Calculated properties

- Ag segregated to the coincidence interface between Mo(110) and Si-terminated 3C-SiC(111), one solute atom per 0.84 nm², matched at 6:5 surface cells, rotated by 19.5°, SiC strained by 2.3% and 0.2%: DFT-r2SCAN (remark: not checked against measurements; an idealized interface, with no sites tried inside the SiC; includes a transfer of charge that parted faces wouldn't have) free-surface segregation energy of a solute from a substitutional site in bulk Mo to the SiC fracture surface (negative if bound) -1.83 eV
- cobalt at the coincidence-lattice interface of molybdenum (110) with the nitrogen-terminated (0001) face of WC-type TaN, one solute atom per 1.05 nm², matched at 15:14 surface cells, rotated by 0.4°, TaN strained by 1.4% and -0.7%: DFT-r2SCAN (remark: not checked against measurements; an idealized interface, with no sites tried inside the TaN; the fracture surfaces are metastable) free-surface segregation energy in molybdenum, solute on the Mo fracture surface, referenced to a bulk substitutional site (negative if bound) -0.94 eV
- Zr at the bcc Mo Σ13 (431)[-111] symmetric tilt boundary, one solute atom per 1.01 nm²: DFT-r2SCAN (remark: not checked against measurements) segregation energy to the free surface, referenced to a substitutional solute in bulk Mo, most favourable site on either fracture surface (negative favours segregation) -1.08 eV
- solute Ga at the Mo(110)/bcc-Ta(110) CSL heterointerface, one solute atom per 0.63 nm², matched at 9:8 surface cells, rotated by 19.5°, Ta strained by 1.1% and 1.1%: DFT-r2SCAN (remark: not checked against measurements; an idealized interface, with no sites tried inside the Ta; an atom of the conductor has entered the other material) free-surface segregation energy in molybdenum, solute on the Mo fracture surface, referenced to a bulk substitutional site (negative if bound) -1.69 eV
- Ru at the coincidence interface of Mo(110) with β-Si3N4(0001), one solute atom per 1.05 nm², matched at 15:2 surface cells, rotated by 19.5°, Si3N4 strained by 3.6% and 1.5%: DFT-r2SCAN (remark: not checked against measurements; an idealized interface, with no sites tried inside the Si3N4; the fracture surfaces are metastable; the parted face has a broken bond, near which the guest sits; includes a transfer of charge that parted faces wouldn't have) free-surface segregation energy of a solute from a substitutional site in bulk Mo to the Si3N4 fracture surface (negative if bound) -0.44 eV